DFT results

Crystal & Space group & System & Method & Remark & Result \\
\hline
TaSi$_{2}$ & P6$_{2}$22 & solute Cu atoms, Δμ$_{i}$ ≤ 0 and vacancy E$_{f}$ ≥ 0 as the only bounds on the rich limits, no limits from other compounds & optB86b-vdW on r2SCAN geometries & the same calculation in r2SCAN missed its lab check; this route is in doubt & equilibrium activation energy Q for diffusion via Ta vacancies in the Ta-rich limit, measured from its lowest-energy site 11.14 eV; Q (V_Ta mechanism, equilibrium, Si-rich, from the most stable site) 7.74 eV \\
TaC & Fm-3m & solute W atoms, Δμ$_{i}$ ≤ 0 and vacancy E$_{f}$ ≥ 0 as the only bounds on the rich limits, no limits from other compounds & PBEsol on r2SCAN geometries & the same calculation in r2SCAN missed its lab check & equilibrium activation energy Q for diffusion via Ta vacancies in the Ta-rich limit, measured from its lowest-energy site 8.42 eV; Q (V_Ta mechanism, equilibrium, C-rich, from the most stable site) 7.99 eV \\
Ta2N & P-31m & dissolved Au, rich limits set by the pure elements or spontaneous vacancies, ignoring other compounds & r²SCAN & this method missed its lab check & equilibrium activation energy Q for diffusion via Ta vacancies in the Ta-rich limit, measured from its lowest-energy site 5.95 eV; Q (V_Ta mechanism, equilibrium, N-rich, from the most stable site) 4.41 eV \\
Ta$_{2}$C & P-3m1 & solute Co atoms, Δμ$_{i}$ ≤ 0 and vacancy E$_{f}$ ≥ 0 as the only bounds on the rich limits, no limits from other compounds & RPBE on r2SCAN geometries & the same calculation in r2SCAN missed its lab check & equilibrium activation energy Q for diffusion via Ta vacancies in the Ta-rich limit, measured from its lowest-energy site 7.34 eV; Q (V_Ta mechanism, equilibrium, C-rich, from the most stable site) 6.35 eV \\